Computed values

r2SCAN+rVV10 run on BaSr3Pd (space group Cmmm) finished: interband ε2 at 0.5 eV = 53, interband ε2 at 0.75 eV = 47, interband ε2 at 1 eV = 29, interband ε2 at 1.25 eV = 19, interband ε2 at 1.5 eV = 13, interband ε2 at 2 eV = 7.7
DFT-r2SCAN run on Zr3V3C (space group Fd-3m) finished: dNN(Zr–C) = 2.31 Å, nearest-neighbour V–V distance = 2.61 Å